HSE06 run on AcAt3, (0001) film, about 12 Å thick, with I for the outermost At finished: theoretical energy gap = 3.19 eV
PBEsol run on (100)-oriented FeGeHf surface in I4/mmm, 3.7 Å film finished: theoretical energy gap = 0.00 eV
r2SCAN+D3(BJ) run on (010)-oriented Ag5Sn surface in Cmmm, 18.1 Å film finished: theoretical energy gap = 0.00 eV
GW (G0W0 from r2SCAN) run on Ag2Al2OS3 in C2 finished: theoretical energy gap = 3.34 eV
HSE06 run on (100)-oriented Au2Gd2Sn surface in P4/mbm, 3.9 Å film finished: theoretical energy gap = 0.00 eV
HSEsol run on SrIr2In2 in P4/nmm finished: theoretical energy gap = 0.00 eV
PBEsol run on (110)-oriented CoMnNi2Pt2 surface in P2/m, 13.7 Å film finished: theoretical energy gap = 0.00 eV
r2SCAN+SOC run on (10-10)-oriented BaCu2Si surface in P63/mmc, 3.6 Å film finished: theoretical energy gap = 0.00 eV
PBEsol run on (100)-oriented ClOPu surface in P4/nmm, 7.9 Å film (remark: doubtful) finished: theoretical energy gap = 0.00 eV
HSE06 run on (11-20)-oriented CaLaPTe surface in R3m, 6.5 Å film finished: theoretical energy gap = 1.19 eV
RS-DDH run on Mg6SSe5 in C2/m finished: theoretical energy gap = 2.92 eV
HSE12s run on HfSeTe in Pm, two-dimensional structure, 1 layer (remark: doubtful) finished: theoretical energy gap = 0.33 eV
HSE06 run on (010)-oriented GeNi2SiTa2 surface in Pmc21, 7.1 Å film finished: theoretical energy gap = 0.00 eV
HSE06+D3 run on Mo2SSe2Te in Cm, two-dimensional structure, 2 layers finished: theoretical energy gap = 1.70 eV
HISS run on (100)-oriented Cs2Se4TlV surface in I-42m, 12.7 Å film finished: theoretical energy gap = 2.72 eV
HISS+SOC run on AuCuInIrSc4 in P2/m finished: theoretical energy gap = 0.00 eV